Simulation summary

KFeO2 [Pbca]; r2SCAN+U; magnetic moment: 0.00 μB per atom